Relaxed structures from a DFT study of these cases:
- Pt on Si's site with added H near the interface of SiO2 on Si0.75Ge0.25(001) strained to Si
- Pt on Si's site near the interface of SiO2 on Si0.75Ge0.25(001) strained to Si

They can include metastable forms and reference structures, such as a clean host or a free molecule. Learned potentials proposed many of the starting structures, and made any amorphous part.

A periodic cell (Ge20H7O69PtSi112, charge -1), relaxed in HSE06:
209
Lattice="10.8886 0 0 0 10.8886 0 0.5327 0.1803 30.2467" pbc="T T T"
O 2.816 8.21 0.165
O 8.32 2.729 0.265
Si 4.399 4.137 0.645
Si 1.658 7.114 0.604
Si 3.937 9.33 0.643
Si 1.28 1.295 0.718
Si 7.246 1.582 0.771
Si 7.456 7.4 0.782
Si 9.149 9.126 0.758
Si 9.433 3.798 0.853
Si 2.814 5.438 1.857
Si 2.819 0.051 1.976
Si 8.317 5.544 1.984
Si 0.096 8.22 1.969
Si 5.579 8.222 1.956
Si 5.676 2.786 2.055
Si 8.289 10.87 2.1
Si 0.044 2.625 2.182
Si 4.204 1.425 3.325
Si 1.496 4.093 3.321
Si 4.199 6.798 3.27
Si 1.465 9.57 3.347
Si 6.99 4.169 3.401
Si 9.696 6.833 3.379
Si 6.849 9.574 3.412
Si 9.606 1.301 3.525
Si 2.87 2.786 4.71
Si 2.864 8.195 4.658
Si 8.293 8.213 4.711
Ge 5.502 0.049 4.787
Si 8.303 2.78 4.781
Ge 0.136 5.441 4.759
Ge 5.528 5.468 4.75
Ge 0.12 10.842 4.842
Ge 1.512 1.425 6.15
Ge 1.53 6.862 6.138
Ge 6.938 6.866 6.146
Si 4.145 9.528 6.136
Ge 6.92 1.436 6.179
Si 4.179 4.102 6.161
Si 9.648 4.098 6.171
Si 9.602 9.502 6.192
Si 11.007 2.774 7.539
Si 2.866 5.476 7.547
Si 8.289 5.455 7.527
Si 5.531 8.223 7.521
Si 10.991 8.18 7.536
Si 2.841 10.902 7.528
Si 8.289 10.914 7.544
Si 5.535 2.784 7.553
Si 4.176 1.407 8.877
Si 9.625 1.434 8.888
Si 1.504 4.101 8.892
Si 6.923 4.114 8.907
Si 9.639 6.815 8.885
Si 4.199 6.864 8.912
Si 1.47 9.55 8.877
Si 6.908 9.557 8.881
Si 8.27 8.182 10.213
Ge 10.992 10.939 10.247
Si 2.872 2.773 10.272
Si 8.286 2.784 10.289
Ge 10.989 5.422 10.278
Ge 5.558 5.477 10.31
Si 2.833 8.23 10.267
Ge 5.528 10.933 10.265
Si 9.588 9.556 11.554
Ge 1.527 1.41 11.685
Ge 6.881 1.448 11.707
Si 4.183 4.105 11.714
Si 9.612 4.11 11.716
Ge 1.469 6.848 11.673
Ge 7.003 6.819 11.724
Si 4.16 9.593 11.671
Si 10.849 8.206 12.937
Si 11.001 2.751 13.041
Si 5.537 8.231 12.975
Si 8.23 10.841 12.966
Si 2.846 5.469 13.087
Si 2.874 10.941 13.126
Si 5.539 2.828 13.166
Si 8.432 5.54 13.19
Si 1.422 9.442 14.224
Si 9.622 1.282 14.257
Si 1.443 4.12 14.438
Si 4.245 6.893 14.373
Si 6.912 9.483 14.385
Si 4.185 1.452 14.532
Si 7.022 4.168 14.462
Pt 9.868 6.841 14.579
H 10.848 7.773 15.469
Si 10.917 10.705 15.556
Si 8.354 2.625 15.682
Si 2.714 8.111 15.671
Ge 5.776 5.729 15.814
Si 8.331 8.159 15.761
Si 2.987 3.007 15.945
Ge 5.568 10.875 15.882
Ge 10.954 5.297 16.096
O 1.129 0.763 16.33
Si 3.925 9.551 17.044
Si 7.294 1.13 17.125
Si 10.042 3.397 17.106
Si 4.216 4.616 17.081
Si 9.41 9.724 17.064
Si 1.8 6.505 17.187
O 2.31 2.587 17.427
Si 0.85 1.871 17.468
Ge 6.954 7.172 17.468
O 8.384 10.896 17.626
O 3.093 5.638 17.714
H 3.059 10.488 17.81
O 5.036 3.943 18.318
O 6.82 1.992 18.434
O 9.998 8.952 18.398
H 9.599 3.655 18.492
O 1.143 7.233 18.498
Si 5.323 8.533 18.574
O 0.472 1.091 18.836
Si 6.336 3.39 19.08
O 7.553 4.468 19.139
O 9.606 6.408 19.187
Si 10.638 7.676 19.166
Si 8.019 6.023 19.355
O 5.893 9.844 19.416
O 4.748 7.529 19.754
Si 10.978 1.199 20.389
O 5.856 3.105 20.586
O 9.377 1.144 20.705
O 11.011 8.148 20.673
O 0.682 2.592 20.922
Si 5.642 10.4 20.914
O 4.663 0.789 21.013
O 7.763 6.314 20.957
O 0.733 10.768 21.082
O 3.273 2.967 21.242
Si 4.734 2.344 21.448
Si 4.573 7.674 21.354
O 7.059 10.871 21.506
O 1.611 4.96 21.644
O 3.055 7.269 21.739
Si 10.932 9.422 21.654
Si 8.601 0.248 21.818
Si 1.801 3.341 21.798
O 4.944 9.202 21.763
O 9.358 9.713 21.918
O 5.541 6.688 22.183
Si 7.033 6.118 22.388
Si 2.349 6.07 22.556
O 6.991 4.566 22.872
O 5.231 2.533 22.981
O 0.779 9.12 23.05
O 8.698 0.993 23.242
O 1.553 2.825 23.306
O 3.496 5.253 23.352
O 7.721 6.966 23.591
O 1.359 6.664 23.679
Si 6.209 3.509 23.823
H 1.993 3.253 24.043
Si 0.67 8.019 24.213
O 10.032 7.689 24.526
Si 8.093 1.226 24.708
O 7.208 2.577 24.681
O 5.338 4.351 24.899
Si 3.933 5.128 24.888
Si 8.572 7.214 24.94
O 7.202 10.821 25.152
O 1.358 8.573 25.546
O 2.749 4.239 25.557
O 4.073 6.582 25.561
O 9.342 1.462 25.707
O 8.678 5.818 25.769
O 7.959 8.386 25.887
O 5.449 8.844 25.953
H 2.807 10.583 26.062
Si 6.891 9.577 26.15
O 0.765 2.713 26.391
Si 4.561 7.672 26.653
Si 2.142 9.425 26.669
Si 10.161 2.245 26.85
Si 2.037 3.592 26.852
O 9.355 3.612 27.205
Si 8.964 5.189 27.231
O 3.267 8.409 27.288
O 3.123 2.646 27.575
O 6.918 10.21 27.648
O 5.303 4.168 27.664
O 1.625 4.794 27.834
O 5.424 6.845 27.756
O 1.099 9.959 27.787
O 10.186 6.031 27.912
O 5.361 1.467 27.994
O 10.347 1.182 28.063
O 7.613 5.359 28.094
Si 4.569 2.846 28.263
Si 6.029 5.46 28.344
Si 6.154 0.254 28.731
Si 0.574 5.551 28.796
Si 11.025 10.782 28.793
O 9.922 9.77 29.422
O 1.377 6.752 29.516
H 7.708 7.344 29.594
O 5.114 10.213 29.552
O 7.222 0.962 29.705
O 4.405 3.159 29.842
O 10.897 4.492 29.862
O 5.754 5.393 29.942
H 2.363 2.427 29.999
O 0.962 0.388 30.081

A periodic cell (Ge20H7O69PtSi112, charge -1, net moment 2 μB), relaxed in HSE06:
209
Lattice="10.8886 0 0 0 10.8886 0 0.5327 0.1803 30.2467" pbc="T T T"
O 2.827 8.19 0.171
O 8.33 2.71 0.27
Si 1.67 7.095 0.613
Si 3.944 9.313 0.649
Si 1.292 1.274 0.722
Si 4.416 4.124 0.65
Si 7.255 1.566 0.779
Si 7.47 7.379 0.784
Si 9.159 9.107 0.763
Si 9.445 3.777 0.857
Si 2.829 5.419 1.862
Si 2.827 0.028 1.984
Si 8.33 5.522 1.987
Si 0.107 8.198 1.976
Si 5.592 8.201 1.955
Si 5.687 2.768 2.062
Si 8.299 10.85 2.105
Si 0.057 2.602 2.184
Si 4.218 1.401 3.329
Si 1.514 4.066 3.322
Si 4.216 6.777 3.272
Si 7.006 4.147 3.407
Si 9.71 6.805 3.384
Si 1.478 9.545 3.355
Si 6.862 9.549 3.414
Si 9.621 1.277 3.527
Si 2.885 2.758 4.713
Si 2.88 8.169 4.661
Si 8.308 8.186 4.711
Si 8.32 2.755 4.783
Ge 0.152 5.407 4.761
Ge 5.543 5.445 4.752
Ge 0.132 10.816 4.846
Ge 5.515 10.911 4.79
Ge 1.545 6.83 6.133
Ge 6.958 6.839 6.148
Si 4.163 9.499 6.142
Ge 1.529 1.393 6.153
Ge 6.939 1.408 6.178
Si 4.197 4.075 6.16
Si 9.671 4.058 6.179
Si 9.616 9.472 6.193
Si 5.555 2.756 7.549
Si 2.879 5.445 7.541
Si 8.315 5.426 7.521
Si 11.008 8.146 7.53
Si 5.554 8.195 7.523
Si 2.854 10.869 7.532
Si 8.303 10.883 7.545
Si 0.135 2.725 7.554
Si 4.193 1.378 8.869
Si 9.645 1.372 8.909
Si 1.521 4.069 8.888
Si 6.957 4.08 8.894
Si 4.216 6.831 8.901
Si 9.659 6.787 8.884
Si 1.483 9.507 8.879
Si 6.926 9.532 8.889
Si 8.293 8.155 10.216
Si 2.889 2.74 10.261
Si 8.311 2.749 10.285
Ge 5.587 5.445 10.281
Ge 11.01 5.393 10.272
Si 2.859 8.197 10.261
Ge 5.538 10.909 10.266
Ge 10.998 10.853 10.281
Si 9.607 9.455 11.633
Ge 1.541 1.364 11.662
Ge 6.905 1.416 11.699
Si 4.232 4.067 11.677
Si 9.633 4.08 11.707
Ge 1.514 6.799 11.664
Ge 7.003 6.804 11.704
Si 4.168 9.568 11.671
Si 11.029 2.708 13.015
Si 2.921 5.431 13.048
Si 10.923 8.082 13.003
Si 5.557 8.225 12.973
Si 8.236 10.81 12.975
Si 8.441 5.521 13.144
Si 2.874 10.914 13.125
Si 5.559 2.8 13.153
Si 9.619 1.276 14.241
Si 1.419 9.435 14.262
Si 1.57 4.024 14.359
Si 7.021 4.175 14.441
Si 4.265 6.889 14.361
Si 6.855 9.537 14.404
Si 4.195 1.439 14.531
Pt 9.687 6.901 14.618
H 10.542 7.823 15.642
Si 10.883 10.71 15.57
Si 8.37 2.66 15.653
Si 2.772 8.149 15.668
Ge 11.139 5.334 15.814
Ge 5.784 5.732 15.81
Si 8.206 8.267 15.831
Si 3.027 2.981 15.937
Ge 5.571 10.925 15.899
O 1.062 0.819 16.325
Si 10.075 3.567 16.962
Si 7.303 1.197 17.13
Si 4.213 4.625 17.069
Si 1.818 6.542 17.108
Si 3.932 9.604 17.062
Si 9.352 9.784 17.093
Si 0.807 1.964 17.432
O 2.306 2.6 17.411
Ge 6.889 7.189 17.501
O 8.4 0.112 17.683
O 3.075 5.649 17.672
H 3.012 10.53 17.776
O 5.015 4.006 18.346
H 9.631 3.956 18.314
O 6.788 2.051 18.423
O 1.08 7.218 18.399
O 9.969 8.992 18.405
Si 5.286 8.56 18.612
O 0.362 1.22 18.8
Si 6.314 3.435 19.095
Si 10.617 7.695 19.127
O 7.543 4.495 19.164
O 9.572 6.445 19.188
Si 7.993 6.054 19.369
O 5.891 9.853 19.456
O 4.695 7.563 19.787
Si 10.931 1.252 20.369
O 5.833 3.126 20.595
O 11.049 8.162 20.621
O 9.34 1.192 20.73
O 0.657 2.622 20.934
Si 5.628 10.419 20.947
O 4.644 0.805 21.024
O 7.74 6.348 20.969
O 0.704 10.797 21.003
O 3.25 2.983 21.25
Si 4.55 7.699 21.391
Si 4.712 2.362 21.454
O 7.039 10.898 21.548
Si 10.929 9.442 21.591
O 1.593 4.981 21.661
Si 8.592 0.253 21.825
Si 1.78 3.361 21.81
O 3.035 7.295 21.779
O 4.929 9.225 21.802
O 9.349 9.714 21.846
O 5.525 6.709 22.209
Si 7.019 6.137 22.402
Si 2.326 6.089 22.579
O 6.979 4.581 22.873
O 5.21 2.549 22.987
O 0.768 9.149 22.996
O 8.725 0.944 23.274
O 1.534 2.84 23.317
O 3.471 5.263 23.37
O 7.72 6.975 23.603
O 1.328 6.694 23.69
Si 6.203 3.516 23.821
H 1.988 3.257 24.052
Si 0.659 8.075 24.184
O 10.02 7.768 24.522
Si 8.088 1.216 24.719
O 7.21 2.572 24.657
O 5.337 4.355 24.902
Si 3.926 5.124 24.899
Si 8.58 7.236 24.944
O 7.181 10.823 25.168
O 1.371 8.652 25.495
O 2.751 4.221 25.565
O 4.063 6.575 25.577
O 9.322 1.46 25.734
O 8.726 5.837 25.763
O 7.943 8.384 25.903
O 5.434 8.842 25.971
H 2.838 10.617 26.108
Si 6.876 9.574 26.163
O 0.761 2.698 26.402
Si 4.542 7.67 26.667
Si 2.143 9.452 26.663
Si 10.153 2.245 26.866
Si 2.034 3.579 26.86
O 9.358 3.622 27.21
Si 8.972 5.201 27.229
O 3.239 8.405 27.284
O 3.12 2.638 27.589
O 5.298 4.164 27.667
O 6.915 10.201 27.662
O 1.62 4.789 27.832
O 5.398 6.844 27.777
O 1.081 9.965 27.773
O 10.184 6.034 27.938
O 5.364 1.462 27.999
O 10.337 1.187 28.085
O 7.604 5.374 28.063
Si 4.569 2.84 28.269
Si 6.024 5.458 28.343
Si 6.152 0.248 28.741
Si 0.578 5.539 28.805
Si 11.021 10.779 28.797
O 9.926 9.761 29.429
O 1.387 6.734 29.528
H 7.727 7.321 29.596
O 5.111 10.208 29.56
O 7.222 0.951 29.714
O 4.414 3.149 29.849
O 10.909 4.471 29.866
O 5.774 5.376 29.946
H 2.382 2.405 30.008
O 0.972 0.372 30.081

A periodic cell (Ge20H7O69PtSi112, charge -2, net moment 1 μB), relaxed in HSE06:
209
Lattice="10.8886 0 0 0 10.8886 0 0.5327 0.1803 30.2467" pbc="T T T"
O 2.832 8.179 0.164
O 8.337 2.696 0.263
Si 1.675 7.086 0.616
Si 3.948 9.303 0.649
Si 1.296 1.266 0.724
Si 4.42 4.12 0.654
Si 7.258 1.556 0.781
Si 7.474 7.37 0.78
Si 9.163 9.099 0.761
Si 9.449 3.764 0.854
Si 2.833 5.41 1.866
Si 2.83 0.017 1.983
Si 8.333 5.509 1.979
Si 0.111 8.188 1.975
Si 5.597 8.19 1.954
Si 5.691 2.759 2.062
Si 8.303 10.839 2.105
Si 0.061 2.593 2.185
Si 4.223 1.387 3.327
Si 1.519 4.055 3.323
Si 4.222 6.767 3.274
Si 7.012 4.136 3.405
Si 9.714 6.787 3.376
Si 1.484 9.533 3.356
Si 6.869 9.535 3.414
Si 9.627 1.264 3.527
Si 2.89 2.742 4.713
Si 2.885 8.157 4.664
Si 8.313 8.163 4.705
Si 8.324 2.741 4.783
Ge 0.154 5.395 4.76
Ge 5.549 5.431 4.753
Ge 0.138 10.803 4.848
Ge 5.52 10.896 4.79
Ge 1.548 6.816 6.132
Si 4.17 9.484 6.146
Ge 1.536 1.38 6.157
Ge 6.946 1.39 6.178
Si 9.676 4.044 6.179
Si 4.203 4.058 6.158
Ge 6.964 6.823 6.152
Si 9.627 9.443 6.185
Si 5.561 2.739 7.549
Si 2.881 5.426 7.536
Si 8.324 5.412 7.526
Si 11.02 8.133 7.539
Si 5.557 8.176 7.53
Si 8.307 10.847 7.529
Si 2.862 10.854 7.538
Si 0.137 2.711 7.555
Si 9.652 1.327 8.883
Si 4.201 1.363 8.875
Si 1.524 4.058 8.89
Si 6.962 4.062 8.893
Si 4.209 6.812 8.899
Si 9.668 6.773 8.891
Si 1.499 9.495 8.893
Si 6.935 9.511 8.895
Si 8.312 2.688 10.247
Si 8.313 8.15 10.229
Si 2.892 2.727 10.263
Ge 5.587 5.433 10.274
Ge 11.027 5.389 10.283
Si 2.867 8.174 10.282
Ge 11.002 10.838 10.288
Ge 5.543 10.886 10.271
Si 9.65 3.998 11.643
Ge 1.556 1.346 11.671
Ge 6.912 1.39 11.705
Si 4.235 4.054 11.677
Ge 1.497 6.821 11.7
Ge 7.017 6.783 11.696
Si 9.644 9.432 11.658
Si 4.194 9.54 11.694
Si 11.05 2.701 13.022
Si 2.925 5.429 13.04
Si 8.42 5.383 13.038
Si 5.609 8.216 13.004
Si 8.253 10.789 12.98
Si 5.535 2.756 13.149
Si 10.858 8.015 13.085
Si 2.87 10.878 13.138
Si 9.625 1.273 14.239
Si 1.386 9.412 14.265
Si 1.555 4.065 14.377
Si 6.999 4.141 14.407
Si 4.27 6.889 14.358
Si 4.178 1.419 14.534
Pt 9.464 6.802 14.545
Si 6.917 9.519 14.459
H 8.507 5.945 15.504
Si 8.39 2.68 15.643
Si 10.89 10.722 15.585
Si 2.782 8.167 15.662
Ge 11.088 5.429 15.762
Ge 5.805 5.744 15.8
Si 3.026 2.996 15.922
Si 8.315 8.284 15.902
Ge 5.592 10.934 15.893
O 1.074 0.854 16.308
Si 10.106 3.621 16.934
Si 7.316 1.232 17.128
Si 4.212 4.649 17.052
Si 1.801 6.57 17.082
Si 3.934 9.629 17.058
Si 9.373 9.843 17.148
Si 0.815 2 17.415
O 2.322 2.619 17.412
Ge 6.883 7.253 17.501
O 3.056 5.663 17.643
O 8.416 0.174 17.732
H 3.002 10.56 17.75
H 9.631 3.974 18.29
O 6.775 2.097 18.407
O 4.996 4.052 18.358
O 1.077 7.245 18.391
O 10.003 9.068 18.474
Si 5.269 8.578 18.614
O 0.374 1.246 18.79
Si 6.304 3.477 19.084
Si 10.626 7.726 19.132
O 7.533 4.535 19.172
O 9.562 6.492 19.192
Si 7.978 6.102 19.358
O 5.885 9.866 19.472
O 4.667 7.592 19.803
Si 10.934 1.263 20.352
O 5.831 3.148 20.59
O 11.072 8.157 20.643
O 9.345 1.201 20.726
O 0.652 2.63 20.941
O 4.645 0.821 21.037
O 7.742 6.378 20.975
Si 5.628 10.433 20.956
O 0.706 10.809 20.996
O 3.248 2.998 21.252
Si 4.714 2.382 21.445
Si 4.546 7.723 21.401
Si 10.937 9.453 21.585
O 7.04 10.912 21.56
O 1.591 4.995 21.659
Si 8.597 0.261 21.816
Si 1.777 3.374 21.805
O 3.033 7.319 21.807
O 4.932 9.244 21.826
O 9.355 9.722 21.842
O 5.52 6.725 22.219
Si 7.018 6.158 22.396
Si 2.32 6.102 22.58
O 6.984 4.601 22.875
O 5.209 2.57 22.982
O 0.766 9.173 23.003
O 8.734 0.948 23.272
O 1.532 2.86 23.317
O 3.462 5.272 23.374
O 7.718 6.989 23.609
O 1.314 6.7 23.69
Si 6.207 3.531 23.812
H 1.999 3.275 24.045
Si 0.658 8.088 24.18
O 10.02 7.787 24.53
O 7.212 2.579 24.647
Si 8.088 1.222 24.709
O 5.342 4.367 24.9
Si 3.927 5.129 24.896
Si 8.582 7.246 24.944
O 7.179 10.829 25.164
O 1.38 8.655 25.493
O 2.757 4.218 25.564
O 4.059 6.578 25.581
O 9.318 1.464 25.733
O 8.734 5.847 25.763
O 7.943 8.39 25.909
O 5.434 8.845 25.971
H 2.845 10.62 26.11
Si 6.876 9.581 26.159
O 0.763 2.694 26.398
Si 4.544 7.671 26.668
Si 2.147 9.454 26.663
Si 10.154 2.245 26.862
Si 2.035 3.576 26.855
O 9.363 3.625 27.204
Si 8.975 5.204 27.227
O 3.242 8.41 27.287
O 3.119 2.635 27.587
O 5.296 4.162 27.665
O 6.915 10.206 27.658
O 1.617 4.788 27.822
O 5.4 6.843 27.776
O 1.081 9.967 27.767
O 10.184 6.034 27.943
O 5.361 1.459 28
O 10.336 1.185 28.079
O 7.603 5.37 28.054
Si 4.568 2.838 28.27
Si 6.025 5.455 28.342
Si 6.151 0.245 28.743
Si 0.579 5.532 28.807
Si 11.02 10.778 28.796
O 9.928 9.756 29.424
O 1.392 6.723 29.527
H 7.73 7.318 29.59
O 5.111 10.199 29.555
O 7.222 0.947 29.712
O 4.413 3.149 29.847
O 10.912 4.455 29.858
O 5.778 5.37 29.943
H 2.386 2.395 30.007
O 0.973 0.37 30.076

A periodic cell (Ge20H7O69PtSi112, net moment 1 μB), relaxed in HSE06:
209
Lattice="10.8886 0 0 0 10.8886 0 0.5327 0.1803 30.2467" pbc="T T T"
O 2.846 8.181 0.177
O 8.349 2.704 0.278
Si 1.688 7.088 0.612
Si 1.307 1.261 0.724
Si 4.434 4.12 0.651
Si 3.962 9.305 0.652
Si 7.273 1.559 0.78
Si 7.489 7.367 0.786
Si 9.176 9.098 0.764
Si 9.466 3.769 0.86
Si 2.848 5.413 1.863
Si 2.844 0.018 1.987
Si 8.35 5.513 1.991
Si 0.126 8.191 1.977
Si 5.613 8.192 1.955
Si 5.706 2.761 2.062
Si 8.319 10.841 2.104
Si 0.08 2.596 2.186
Si 4.239 1.391 3.326
Si 1.538 4.058 3.321
Si 4.237 6.768 3.27
Si 7.027 4.136 3.406
Si 9.736 6.794 3.384
Si 1.499 9.534 3.357
Si 6.885 9.538 3.412
Si 9.644 1.267 3.524
Si 2.908 2.748 4.71
Ge 5.564 5.434 4.748
Si 2.905 8.159 4.661
Si 8.332 8.174 4.707
Si 8.343 2.744 4.78
Ge 0.178 5.397 4.761
Ge 0.152 10.806 4.844
Ge 5.538 10.9 4.786
Ge 1.553 1.382 6.146
Ge 1.575 6.816 6.133
Ge 6.982 6.825 6.141
Si 4.19 9.487 6.138
Ge 6.963 1.395 6.173
Si 9.697 4.046 6.173
Si 4.223 4.062 6.156
Si 9.641 9.458 6.189
Si 0.158 2.713 7.548
Si 5.579 2.742 7.545
Si 2.911 5.429 7.542
Si 8.341 5.414 7.513
Si 0.149 8.136 7.524
Si 5.583 8.181 7.519
Si 2.88 10.859 7.523
Si 8.324 10.865 7.537
Si 9.673 1.347 8.895
Si 4.216 1.366 8.863
Si 1.546 4.055 8.881
Si 6.989 4.064 8.885
Si 4.254 6.818 8.9
Si 9.684 6.775 8.872
Si 1.519 9.495 8.869
Si 6.95 9.518 8.888
Si 8.338 8.154 10.21
Si 2.911 2.726 10.254
Si 8.326 2.711 10.267
Ge 5.626 5.421 10.282
Ge 11.044 5.395 10.259
Si 2.894 8.183 10.252
Ge 11.029 10.836 10.267
Ge 5.554 10.891 10.261
Ge 1.567 1.342 11.648
Si 9.659 9.443 11.631
Ge 6.919 1.392 11.698
Si 9.686 4.033 11.658
Si 4.256 4.052 11.67
Ge 1.542 6.808 11.651
Ge 7.038 6.823 11.699
Si 4.194 9.548 11.671
Si 11.051 2.678 13.004
Si 2.948 5.432 13.026
Si 10.928 8.025 13.024
Si 5.583 8.209 12.987
Si 8.271 10.789 12.961
Si 5.546 2.758 13.147
Si 8.398 5.376 13.081
Si 2.868 10.872 13.118
Si 9.62 1.275 14.234
Si 1.568 4.044 14.315
Si 1.402 9.416 14.274
Si 4.274 6.881 14.364
Si 6.917 9.504 14.399
Si 4.178 1.401 14.517
Si 6.98 4.133 14.461
Pt 9.512 6.86 14.547
H 8.546 6.108 15.599
Si 10.885 10.727 15.571
Si 8.375 2.653 15.654
Ge 11.101 5.374 15.734
Si 2.806 8.18 15.662
Ge 5.776 5.738 15.833
Si 3.016 2.973 15.942
Ge 5.598 10.908 15.899
Si 8.212 8.234 15.952
O 1.037 0.865 16.318
Si 10.065 3.621 16.944
Si 7.305 1.205 17.136
Si 4.188 4.622 17.07
Si 1.795 6.609 17.072
Si 3.936 9.632 17.077
Si 9.396 9.805 17.134
Si 0.787 2 17.441
O 2.295 2.614 17.417
O 2.989 5.621 17.601
Ge 6.828 7.207 17.571
O 8.395 0.107 17.684
H 3.002 10.596 17.716
H 9.607 4.04 18.28
O 6.764 2.076 18.4
O 4.981 4.034 18.364
O 1.044 7.223 18.375
O 9.992 9.029 18.449
Si 5.237 8.585 18.662
O 11.198 1.251 18.789
Si 6.286 3.448 19.105
O 7.518 4.509 19.167
O 9.542 6.471 19.181
Si 10.608 7.703 19.155
Si 7.971 6.064 19.406
O 5.87 9.864 19.491
O 4.627 7.585 19.813
Si 10.917 1.257 20.375
O 5.819 3.115 20.597
O 11.059 8.15 20.641
O 9.331 1.194 20.744
O 0.659 2.623 20.928
O 7.743 6.348 21
Si 5.619 10.422 20.994
O 0.7 10.793 20.976
O 4.632 0.803 21.058
O 3.243 2.99 21.257
Si 4.524 7.701 21.427
Si 4.7 2.363 21.477
Si 10.937 9.445 21.602
O 7.039 10.896 21.571
O 1.58 4.983 21.673
Si 8.593 0.251 21.848
Si 1.772 3.364 21.821
O 3.012 7.302 21.818
O 4.927 9.22 21.84
O 9.356 9.714 21.847
O 5.511 6.693 22.202
Si 7.005 6.133 22.429
Si 2.306 6.085 22.608
O 6.976 4.574 22.881
O 5.205 2.553 23.002
O 0.781 9.159 23.001
O 8.734 0.94 23.292
O 1.521 2.83 23.32
O 3.457 5.26 23.386
O 7.691 6.976 23.629
O 1.301 6.69 23.708
Si 6.203 3.513 23.839
H 1.971 3.238 24.064
Si 0.646 8.083 24.194
O 9.996 7.797 24.496
Si 8.089 1.21 24.738
O 7.209 2.565 24.667
O 5.339 4.361 24.912
Si 3.921 5.119 24.913
Si 8.577 7.24 24.955
O 7.183 10.814 25.174
O 1.351 8.65 25.511
O 2.753 4.203 25.571
O 4.055 6.572 25.588
O 9.32 1.456 25.754
O 8.753 5.84 25.764
O 7.943 8.377 25.926
O 5.433 8.838 25.978
H 2.836 10.611 26.093
Si 6.875 9.569 26.173
O 0.765 2.687 26.414
Si 4.539 7.668 26.674
Si 2.142 9.453 26.666
Si 10.156 2.243 26.881
Si 2.037 3.568 26.87
O 9.366 3.624 27.22
Si 8.983 5.203 27.234
O 3.236 8.407 27.288
O 3.124 2.631 27.603
O 5.3 4.163 27.673
O 6.921 10.198 27.669
O 1.627 4.785 27.833
O 5.393 6.843 27.787
O 1.092 9.976 27.781
O 5.374 1.462 28.007
O 10.19 6.033 27.953
O 10.338 1.189 28.105
O 7.607 5.38 28.054
Si 4.576 2.837 28.275
Si 6.029 5.458 28.344
Si 6.162 0.248 28.746
Si 0.589 5.536 28.809
Si 11.025 10.779 28.806
O 9.935 9.749 29.432
O 1.403 6.729 29.532
H 7.749 7.304 29.6
O 5.122 10.208 29.569
O 7.236 0.947 29.719
O 4.425 3.144 29.858
O 10.93 4.467 29.876
O 5.792 5.372 29.95
H 2.4 2.383 30.003
O 0.969 0.361 30.102
